DFT results

Within ωB97X-D3(BJ), the reactant complex of the gas-phase ligand exchange MoO2(CH3)Br + Al(CH3)3 → MoO2(CH3)2 + Al(CH3)2Br (singlet) is found to have a Mo-Br bond length (bond that breaks during the reaction) of 2.52 Å, a Mayer bond index of the Mo-Br bond that the reaction cleaves of 0.98, an Al-C bond length (bond that breaks during the reaction) of 2.38 Å, a Mayer bond index of the Al-C bond that the reaction cleaves of 0.24, a Mo–C separation for the bond created by the reaction of 2.23 Å and a Mo-C Mayer bond order (bond formed by the reaction) of 0.94.
the post-reaction complex for the gas-phase ligand metathesis MoBr4 + AlI3 → MoBr3I + AlBrI2 (triplet) was studied in ωB97X-D3(BJ), where its Mo-Br bond length (bond that breaks during the reaction) equals 2.68 Å, its Mayer bond index of the Mo-Br bond that the reaction cleaves equals 0.57, its Al-I bond length (bond that breaks during the reaction) equals 4.46 Å, its Mayer bond index of the Al-I bond that the reaction cleaves equals 0.00, its Mo–I separation for the bond created by the reaction equals 2.52 Å and its Mo-I Mayer bond order (bond formed by the reaction) equals 1.39.